Simulation summary

amorphous ZrF4, reaction Zr* + 4 F* + Hacac(g) → Zr vacancy + ZrF3(acac)(g) + HF(g) at a top Zr atom (originally bonded to 6 F), 1.39 nm² cell by rev-vdW-DF2//r2SCAN+rVV10 (remark: r2SCAN+rVV10 missed its lab check on which materials etch; one site of one small amorphous model) -> overall reaction energy per atom removed 2.27 eV
gaseous MeSH, name: methanethiol by binary-encounter-Bethe (BEB) theory on Hartree-Fock orbitals with an ωB97M-V threshold (remark: not checked against measurements) -> incident electron energy at maximum ionization cross section 66 eV
a 6-atom Mo cluster on bare rutile TiO2(110), lowest form found, unreacted with the surface by HSE06+D3(BJ)//r2SCAN+rVV10 (remark: the same calculation in r2SCAN+rVV10 missed its lab check; the program warned about an electronic state; depends on the slab's thickness) -> per-atom dissociation energy of the supported cluster into isolated adatoms 1.55 eV, binding energy per atom relative to free atoms (positive = bound) 3.79 eV, fragmentation energy, N → 4 + 2 atoms, both fragments adsorbed 2.30 eV
amorphous InGaZnO_x (In/Ga/Zn molar ratio 10/1/1), H atom (neighbours In at 1.85 Å (which has 4 O), In at 2.08 Å (5 O); nearest O at 2.56 and 2.76 Å) at an O vacancy holding one H (charge +1; as H on metal; the missing O was bonded to 4 In; nearest metals In at 2.0 Å, In at 2.3 Å, In at 2.6 Å, In at 2.7 Å and Ga at 3.4 Å) by LAK on r2SCAN geometries (remark: such values missed their lab check, which had only other elements; a learned potential made the glass) -> electric quadrupole coupling constant C_Q of the ²H nucleus 0.053 MHz, electric field gradient asymmetry parameter 0.17
polar o-ZrO2 with 6.25% of the cations replaced by Gd and 1.56% of the O sites left vacant as compensation, (111) film at -2% biaxial strain, one quasi-random Zr30Gd2O63 cell, lowest unconstrained path found for polarization reversal in 32 formula units by DFT (r2SCAN) (remark: not checked against measurements; the polar phase is strongly distorted) -> polarization switching barrier 16.8 meV per formula unit
orthorhombic Pca2₁ HfO2, (111) film at -3% biaxial strain, single domain, axis 1 the long one and 3 along the polarization as counted from fluorite by r2SCAN+rVV10 (remark: not checked against measurements) -> elastic stiffness constant C11 484 GPa, elastic stiffness constant C22 443 GPa, elastic stiffness constant C33 408 GPa, elastic stiffness constant C23 150 GPa, elastic stiffness constant C13 156 GPa, elastic stiffness constant C12 207 GPa
formation of acac* and Si(CH3)2* from Si(CH3)2(OC(CH3)(CHC(CH3)(O)))* on the (0001) surface of ruthenium, acac: acetylacetonate by rev-vdW-DF2 (remark: not checked against measurements) -> reaction energy with each species adsorbed separately 0.05 eV
baddeleyite (zirconium(IV) oxide), interstitial H (H_i), charge +1, no free-carrier scattering, averaged over directions by r2SCAN + T-matrix and Boltzmann transport (remark: this method missed its lab check on dopants that give free carriers; the defect's scattering is probably a little low; the host's anharmonic force constants fit less well than usual) -> defect concentration for a 10% reduction in lattice thermal conductivity at room temperature 3.1e+20 cm^-3